hybrid DFT (HSE06) run on CsRu2As2 (101) surface (I4/mmm), t_film = 15.5 Å (remark: doubtful: it includes the strain energy of another functional's geometry) finished: γ_surf = 1.0 J m⁻²